When Ca2LiO2Br (R-3m) is calculated with r2SCAN, the min. optical phonon freq. at Γ (imag. as negative) is 72.33 cm⁻¹, the average ε∞ is 3.150, the direction-averaged n(0) is 1.775 and the linear birefringence (e-ray index minus o-ray index) is -0.099.
We ran PBEsol on CoAg3C6As6 (P-31m) and found that its min. optical phonon freq. at Γ (imag. as negative) is -61.65 cm⁻¹.
When MgZn5CdTe7 (Cm) is calculated with r2SCAN, the min. optical phonon freq. at Γ (imag. as negative) is 29.07 cm⁻¹.
When Ta2CrMn (P4/mmm) is calculated with PBEsol, the min. optical phonon freq. at Γ (imag. as negative) is 99.43 cm⁻¹.
We ran r2SCAN+D3(BJ) on orthorhombic SiSe2 (Ibam) (at 1 GPa) and found that its min. optical phonon freq. at Γ (imag. as negative) is 63.42 cm⁻¹, its Tr(κL)/3 at 300 K is 6.353 W/m·K and its Tr(κL)/3 at 300 K with zero isotopic mass variance is 6.670 W/m·K.
We ran MACE-MPA-0 (machine-learned potential) on AgCu2SbTe4 (I-42m) and found that its min. optical phonon freq. at Γ (imag. as negative) is 40.25 cm⁻¹.
We ran PBEsol on AgCuAsO4 (I-4) (shear strain of +3% between the [100] and [001] directions) and found that its min. optical phonon freq. at Γ (imag. as negative) is 71.73 cm⁻¹.
We ran PBEsol on ScCu2In (Fm-3m) (at the lattice parameters of GdCu2In) and found that its min. optical phonon freq. at Γ (imag. as negative) is 81.14 cm⁻¹.